formula & symmetry & case & method & remark & result \\
\hline
Ti3GeN2 & P63/mmc & - & anisotropic Eliashberg theory in r2SCAN & - & anisotropic Eliashberg T_c (r2SCAN, with any spin-orbit correction) 3.6 K \\
BaTe3 & P-421m & - & AMSET without the carriers' screening of phonons (r2SCAN's bands fitted to HSE06's, with spin-orbit coupling) & - & ratio of POP to total scattering rate for holes in the pristine crystal at T = 600 K 92 %; AMSET peak σS² along the most favorable axis divided by σS² along the least favorable axis at equal p-type doping and 600 K 2.2; doping-optimised p-type AMSET power factor along the most favourable axis at 600 K 16.8 μW/(cm K²); σ (p = 10¹⁹ cm⁻³, 600 K, AMSET) 6 S/cm; μ_h (p = 10¹⁹ cm⁻³, 600 K, AMSET) 4 cm2/V·s \\
Er2Mn2Si2C & #12 & - & DFT-r2SCAN & - & bulk modulus 105 GPa \\
Ag2CdSiTeSe3 & #7 & - & DFT-HSE06 & - & magnetic moment per atom 0.00 Bohr magnetons per atom \\
LiCu2TaSe4 & P-42m & (001) surface & DFT-r2SCAN & may be polar & surface formation energy 0.51 J m⁻² \\
sodium hexahydroxogermanate & #147 & - & r2SCAN, of the electrons alone, at long wavelengths & - & birefringence 0.070; index of refraction (n) 1.571 \\
KNbO2(SeO4)·H2O & #14 & temperature: 300 & DFT-HSE06 & - & c-axis lattice thermal conductivity at 300 K from the Boltzmann transport equation with HSE06 1.21 W/m·K \\
ScZrCoSi2 & #12 & - & DFT-r2SCAN & - & bulk modulus 142 GPa \\
CdAsP & #24 & - & G0W0@r2SCAN (with r2SCAN's spin-orbit coupling added) & - & calculated direct QP gap (G₀W₀+SOC) 1.80 eV; calculated G0W0+SOC direct–fundamental gap difference 0.62 eV \\
Cu3PS4 & Pmn21 & - & DFT-PBEsol & - & calculated band-gap energy 1.05 eV \\
NaSbTe2 & #166 & temperature: 300 & Boltzmann equation in PET-MAD, on a structure that the potential relaxed and DFT didn't & - & mean relative phonon linewidth at 300 K (BTE, machine-learning potential) 9.80 % \\
CaC2-type barium peroxide & - & - & an optimally tuned hybrid with spin-orbit coupling & - & calculated band-gap energy 5.24 eV \\